Computed values

BeSeO<sub>3</sub>·H<sub>2</sub>O (P2<sub>1</sub>2<sub>1</sub>2<sub>1</sub>), Mg<sub>Be</sub> center, at the allowed chemical potentials that minimize its formation energy; r2SCAN with HSE06 band edges (remark: further charges may be stable); energy of formation for net charge 0 with the electron chemical potential at the VBM 0.71 eV
Mg2Cd3Se5 (I-4m2), interstitial H; DD-RSH-CAM; (+/−) CTL above the VBM 2.26 eV; (+/−) CTL below the CBM 0.66 eV
Al<sub>0.5</sub>In<sub>1.5</sub>O<sub>3</sub> (R-3c), chemically disordered alloy; hybrid DFT (HSE06); calculated band gap including spin-orbit coupling 3.21 eV
RuZnO<sub>4</sub> (P2/c), (110) surface, O termination above O; DFT (r2SCAN); work function Φ 6.3 eV
Ba4Y2Cu5FeO14 (Cmmm), (110) surface, ending in half a plane of Ba over CuO and O; DFT (r2SCAN); work function Φ 3.8 eV
CaF2 (Pnma), interstitial F, in the growth that favours it most; r2SCAN with HSE06 band edges; energy of formation for net charge +1 with the electron chemical potential at the VBM 1.03 eV; energy of formation for net charge 0 with the electron chemical potential at the VBM 2.45 eV; energy of formation for net charge -1 with the electron chemical potential at the VBM 5.09 eV
CsNO<sub>2</sub> (P3<sub>1</sub>21), V<sub>O</sub> center; r2SCAN with HSE06 band edges; unpaired electron count at charge +1 1; unpaired electron count at charge 0 2
InPt (C2/m), (010) surface, InPt termination above InPt; DFT (r2SCAN); work function Φ 4.6 eV
Aurivillius-phase W<sub>2</sub>Bi<sub>2</sub>O<sub>9</sub> (Pbcn); DFT (r2SCAN); shortest W–O bond length 1.77 Å; shortest Bi–O bond length 2.18 Å
zinc-blende SiC, H<sub>i</sub>–V<sub>C</sub>; hybrid DFT (HSE06) (remark: the atom fills the vacancy); (3+/+) CTL above the VBM 0.90 eV; (3+/+) CTL below the CBM 1.32 eV
ZnCaSrSb<sub>2</sub> (Cmc2<sub>1</sub>), (100) surface, ZnCaSrSb2 termination above ZnCaSrSb2, from the bulk band edges; hybrid DFT (HSE06); ionization potential (IP) 3.8 eV
Pb<sub>3</sub>Li<sub>14</sub>Rb<sub>2</sub>O<sub>14</sub> (Immm), N<sub>O</sub> center, Wyckoff position 8l (0, 0.19, 0.37); r2SCAN with HSE06 band edges (remark: further charges may be stable); emission FWHM at 300 K for hole capture in charge state -1 0.57 eV
Sr<sub>3</sub>SiO<sub>5</sub> (P4/ncc); DFT (r2SCAN); E<sub>hull</sub> 6 meV per atom; crystal binding energy relative to isolated atoms 5.91 eV per atom; D<sub>calc</sub> 4.72 g/cm3
AgHf<sub>2</sub> (I4/mmm), tungsten dissolved at low concentration; DFT (r2SCAN) (remark: it replaces Ag; with a chemical potential of -0.32 eV for the replaced atom); solution energy relative to the elemental solute 0.95 eV
norsethite BaMgC<sub>2</sub>O<sub>6</sub> (R-3c), K<sub>Ba</sub> center; r2SCAN with HSE06 band edges (remark: further charges may be stable); unpaired electron count at charge 0 1; unpaired electron count at charge -1 0.00
Sr2ScGaO5 (Ima2), Mg on Sc's site; r2SCAN with HSE06 band edges (remark: further charges may be stable); spectral width of the emission at T = 300 K (e⁻ capture, initial q = 0) 0.69 eV
Cu<sub>3</sub>Ba<sub>2</sub>O<sub>4</sub>Cl<sub>2</sub> (I4/mmm), (101) surface, half a layer of Cu termination above Ba; DFT (r2SCAN); direction-averaged surface stress (tensile positive) -0.3 N/m
monoclinic ZrO<sub>2</sub>, Nb<sub>Zr</sub>–Mg<sub>Zr</sub>; DFT (r2SCAN); metastable (0/−) CTL above the VBM 0.20 eV
MgO, Ge interstitial migration, charge state +2; hybrid DFT (HSE06); energy barrier for three-dimensional migration 1.75 eV
ZnO, V<sub>Zn</sub>–Si<sub>Zn</sub>; hybrid DFT (HSE06); E<sub>b</sub> for E<sub>F</sub> at the VBM (positive = bound) 0.51 eV; E<sub>b</sub> for E<sub>F</sub> at midgap (positive = bound) 2.14 eV; E<sub>b</sub> for E<sub>F</sub> at the CBM (positive = bound) 2.14 eV; E<sub>b</sub> for neutral defects (positive = bound) 5.37 eV
NdSF (P4/nmm), Zr on Nd's site, in the growth that favours it most; r2SCAN with HSE06 band edges (remark: further charges may be stable); energy of formation for net charge +1 with the electron chemical potential at the VBM -0.89 eV; energy of formation for net charge 0 with the electron chemical potential at the VBM 1.19 eV
Si<sub>2</sub>N<sub>2</sub>O (Cmc2<sub>1</sub>), O<sub>N</sub>–O<sub>N</sub>; hybrid DFT (HSE06) (remark: the host may rearrange around O_N–O_N(0)); E<sub>b</sub> for E<sub>F</sub> at midgap (positive = bound) -0.53 eV; E<sub>b</sub> for neutral defects (positive = bound) 2.20 eV
CuPt-ordered In<sub>0.5</sub>Ga<sub>0.5</sub>P (R3m), Cr<sub>Ga</sub> center; r2SCAN with HSE06 band edges; E<sub>ZPL</sub> (hole capture, initial charge -1) 0.87 eV; lattice relaxation energy for hole capture by the -1 charge state 0.12 eV; ⟨ħω⟩ (h⁺ capture, initial q = -1) 28 meV; lower bound on the electron–phonon coupling strength (Huang–Rhys S) for hole capture at defect charge -1 4.2; classical energy barrier for hole capture by multiphonon emission at charge -1 1.19 eV; emission maximum assuming radiative hole capture by a center of charge -1 0.75 eV
HfKS<sub>2</sub>F (P2<sub>1</sub>/m); DFT (r2SCAN); E<sub>hull</sub> 0.0 meV per atom; crystal binding energy relative to isolated atoms 5.20 eV per atom; D<sub>calc</sub> 4.35 g/cm3; formation energy E<sub>f</sub> calculated with spin–orbit coupling (SOC) -2.400 eV per atom
alpha-quartz SiO2 (P3221), S on O's site next to interstitial H; hybrid DFT (HSE06) (remark: the host may rearrange around S_O–H_i(+2); shallow levels aren't counted); highest stable q 2 e
DySI (Pmmn), (013) surface, I termination above S and Dy, from the bulk band edges; hybrid DFT (HSE06) (remark: 4f levels left out); CBM depth below vacuum 3.6 eV
BaBPO5 (P3221), B vacancy; r2SCAN with HSE06 band edges; 0–0 transition energy for electron capture starting from charge state -2 4.41 eV; reorganisation energy λ for electron capture by a centre of charge -2 1.34 eV; average phonon energy ⟨ħω⟩ for electron trapping at a defect of charge -2 96 meV; classical CC-diagram barrier to nonradiative electron trapping by a defect of charge -2 1.77 eV; E<sub>em</sub> (radiative e⁻ capture, initial charge -2) 3.08 eV; spectral width of the emission at T = 300 K (e⁻ capture, initial q = -2) 0.86 eV
GaAs<sub>0.75</sub>P<sub>0.25</sub> (P6<sub>3</sub>mc), chemically disordered alloy; DFT (r2SCAN); average volume per atom 22 Å3/atom
C5H9ErN2O8 (C2221), (100) surface, ending in half a plane of H6C4 over 2 H, from the bulk band edges; hybrid DFT (HSE06) (remark: 4f levels left out); ionization potential (IP) 8.0 eV
Ca<sub>3</sub>GeN<sub>3</sub> (R-3), (0001) surface, 3 Ca termination above GeN<sub>3</sub>, from the bulk band edges; DFT (r2SCAN); CBM depth below vacuum 1.4 eV
cubic Sc<sub>2</sub>O<sub>3</sub> (Ia-3), V<sub>Sc</sub>–Si<sub>Sc</sub>; DFT (r2SCAN) (remark: the host may rearrange around Si_Sc–v_Sc(+3); the host may rearrange around v_Sc(+2); a lower state of v_Sc(+2) may be missing); E<sub>b</sub> for (Si<sub>Sc</sub>–V<sub>Sc</sub>)<sup>3+</sup> from Si<sub>Sc</sub><sup>+</sup> + V<sub>Sc</sub><sup>2+</sup> (positive = bound) 0.83 eV
GaAs, Sn<sub>Ga</sub>–S<sub>As</sub>; hybrid DFT (HSE06); net spin magnetic moment m<sub>s</sub> at defect charge +2 0 Bohr magnetons; net spin magnetic moment m<sub>s</sub> at defect charge 0 0 Bohr magnetons